First-principles data

At the DFT-r2SCAN level, SiP2O7 (P-1) shows an average QTAIM charge of Si of 3.39 e, an average QTAIM charge of P of 3.92 e and an average QTAIM charge of O of -1.60 e.